BaY₂Pt₉ [No. 166] was studied in DFT (r2SCAN), where its imaginary part of the interband dielectric function at 0.5 eV equals 61, its imaginary part of the interband dielectric function at 0.75 eV equals 50, its imaginary part of the interband dielectric function at 1 eV equals 37, its imaginary part of the interband dielectric function at 1.25 eV equals 37, its imaginary part of the interband dielectric function at 1.5 eV equals 34 and its imaginary part of the interband dielectric function at 2 eV equals 25.
Within DFT (r2SCAN), MgHf₂ZrN₄ [No. 74] is found to have an imaginary part of the interband dielectric function at 3 eV of 0.73 and an imaginary part of the interband dielectric function at 5 eV of 3.5.
YMgSc4Se8 [R3m] was studied in r2SCAN+rVV10, where its imaginary part of the interband dielectric function at 3 eV equals 6.1 and its imaginary part of the interband dielectric function at 5 eV equals 7.8.
CaPtAuIn2 [P4/nmm] was studied in DFT (r2SCAN), where its imaginary part of the interband dielectric function at 3 eV equals 5.2 and its imaginary part of the interband dielectric function at 5 eV equals 5.2.
RhPd₂Au [No. 166] was studied in DFT (r2SCAN), where its imaginary part of the interband dielectric function at 0.5 eV equals 98, its imaginary part of the interband dielectric function at 0.75 eV equals 67, its imaginary part of the interband dielectric function at 1 eV equals 45, its imaginary part of the interband dielectric function at 1.25 eV equals 37, its imaginary part of the interband dielectric function at 1.5 eV equals 32 and its imaginary part of the interband dielectric function at 2 eV equals 22.
Within DFT (r2SCAN), Ni₉PtGe₂ [No. 123] is found to have an imaginary part of the interband dielectric function at 0.5 eV of 137, an imaginary part of the interband dielectric function at 0.75 eV of 76, an imaginary part of the interband dielectric function at 1 eV of 65, an imaginary part of the interband dielectric function at 1.25 eV of 43, an imaginary part of the interband dielectric function at 1.5 eV of 35 and an imaginary part of the interband dielectric function at 2 eV of 23.
Within r2SCAN+rVV10, Ge₃AsTe₄ [No. 44] is found to have an imaginary part of the interband dielectric function at 3 eV of 11 and an imaginary part of the interband dielectric function at 5 eV of 1.7.
In₃Sn₂ [No. 166] was studied in DFT (r2SCAN), where its imaginary part of the interband dielectric function at 0.5 eV equals 170, its imaginary part of the interband dielectric function at 0.75 eV equals 83, its imaginary part of the interband dielectric function at 1 eV equals 48, its imaginary part of the interband dielectric function at 1.25 eV equals 34, its imaginary part of the interband dielectric function at 1.5 eV equals 32 and its imaginary part of the interband dielectric function at 2 eV equals 19.
Within DFT (r2SCAN), NbGe2 [P6422] is found to have an imaginary part of the interband dielectric function at 3 eV of 25 and an imaginary part of the interband dielectric function at 5 eV of 17.
TiFeCuAl [No. 216] was studied in DFT (r2SCAN), where its imaginary part of the interband dielectric function at 3 eV equals 16 and its imaginary part of the interband dielectric function at 5 eV equals 8.5.
Ti₃Sn [No. 139] was studied in DFT (r2SCAN), where its imaginary part of the interband dielectric function at 0.5 eV equals 50, its imaginary part of the interband dielectric function at 0.75 eV equals 41, its imaginary part of the interband dielectric function at 1 eV equals 37, its imaginary part of the interband dielectric function at 1.25 eV equals 33, its imaginary part of the interband dielectric function at 1.5 eV equals 28 and its imaginary part of the interband dielectric function at 2 eV equals 23.
Within DFT (r2SCAN), epsilon-Ti₂N is found to have an imaginary part of the interband dielectric function at 0.5 eV of 30, an imaginary part of the interband dielectric function at 0.75 eV of 30, an imaginary part of the interband dielectric function at 1 eV of 26, an imaginary part of the interband dielectric function at 1.25 eV of 20, an imaginary part of the interband dielectric function at 1.5 eV of 17 and an imaginary part of the interband dielectric function at 2 eV of 19.
BaAgZn₂ [No. 160] was studied in DFT (r2SCAN), where its imaginary part of the interband dielectric function at 0.5 eV equals 56, its imaginary part of the interband dielectric function at 0.75 eV equals 38, its imaginary part of the interband dielectric function at 1 eV equals 17, its imaginary part of the interband dielectric function at 1.25 eV equals 18, its imaginary part of the interband dielectric function at 1.5 eV equals 18 and its imaginary part of the interband dielectric function at 2 eV equals 7.7.
LaMgAl [No. 74] was studied in DFT (r2SCAN), where its imaginary part of the interband dielectric function at 0.5 eV equals 52, its imaginary part of the interband dielectric function at 0.75 eV equals 53, its imaginary part of the interband dielectric function at 1 eV equals 43, its imaginary part of the interband dielectric function at 1.25 eV equals 38, its imaginary part of the interband dielectric function at 1.5 eV equals 32 and its imaginary part of the interband dielectric function at 2 eV equals 27.
Within DFT (r2SCAN), Hf2ZrNb [P4/mmm] is found to have an imaginary part of the interband dielectric function at 3 eV of 11 and an imaginary part of the interband dielectric function at 5 eV of 12.
Mg₈PtIn₅ [No. 119] was studied in DFT (r2SCAN), where its imaginary part of the interband dielectric function at 0.5 eV equals 183, its imaginary part of the interband dielectric function at 0.75 eV equals 100, its imaginary part of the interband dielectric function at 1 eV equals 63, its imaginary part of the interband dielectric function at 1.25 eV equals 41, its imaginary part of the interband dielectric function at 1.5 eV equals 36 and its imaginary part of the interband dielectric function at 2 eV equals 24.
SrCaPtGa [No. 38] was studied in DFT (r2SCAN), where its imaginary part of the interband dielectric function at 0.5 eV equals 43, its imaginary part of the interband dielectric function at 0.75 eV equals 38, its imaginary part of the interband dielectric function at 1 eV equals 22, its imaginary part of the interband dielectric function at 1.25 eV equals 14, its imaginary part of the interband dielectric function at 1.5 eV equals 13 and its imaginary part of the interband dielectric function at 2 eV equals 9.6.
Within DFT (r2SCAN), Pt₈Ga₂Si [No. 12] is found to have an imaginary part of the interband dielectric function at 3 eV of 14 and an imaginary part of the interband dielectric function at 5 eV of 7.5.
Ni₂ZrGa [No. 194] was studied in DFT (r2SCAN), where its imaginary part of the interband dielectric function at 3 eV equals 16 and its imaginary part of the interband dielectric function at 5 eV equals 9.9.
Within DFT (r2SCAN), MgNi₄P₂ [No. 166] is found to have an imaginary part of the interband dielectric function at 3 eV of 8.9 and an imaginary part of the interband dielectric function at 5 eV of 6.2.
Within DFT (r2SCAN), Sr [No. 166] is found to have an imaginary part of the interband dielectric function at 3 eV of 2.0 and an imaginary part of the interband dielectric function at 5 eV of 1.4.
Within DFT (r2SCAN), Ba₂Pt₂Ga [No. 15] is found to have an imaginary part of the interband dielectric function at 3 eV of 8.4 and an imaginary part of the interband dielectric function at 5 eV of 6.5.
Na₂AuSb₂ [No. 12] was studied in r2SCAN+rVV10, where its imaginary part of the interband dielectric function at 0.5 eV equals 17, its imaginary part of the interband dielectric function at 0.75 eV equals 14, its imaginary part of the interband dielectric function at 1 eV equals 8.8, its imaginary part of the interband dielectric function at 1.25 eV equals 6.8, its imaginary part of the interband dielectric function at 1.5 eV equals 6.4 and its imaginary part of the interband dielectric function at 2 eV equals 11.
Within DFT (r2SCAN), ordered In₀.₇₅Al₀.₂₅ [No. 166] is found to have an imaginary part of the interband dielectric function at 3 eV of 3.4 and an imaginary part of the interband dielectric function at 5 eV of 0.71.